[PET-OMat-S (machine-learned potential)] Co-Ru-Ni-Cu compound Co2Ru4Ni6Cu3 (No. 12), -2.25% uniaxial strain along [010], other dimensions held: energy relative to the unstrained cell = 6.996 meV/atom, uniaxial stress, positive in tension = -8.765 GPa
[DFT (PBEsol)] MoVSiC3 (No. 156): formation energy = 0.21 eV per atom
[DFT (PBEsol)] Al3Pd2RhY2La (No. 38), +1.5% uniaxial strain along [001]: density of states within about 0.2 eV of the Fermi level = 0.674 states/eV per atom
[mTASK] C22H18Cl2N2Pd (No. 2), at 6 GPa: calculated band gap = 3.03 eV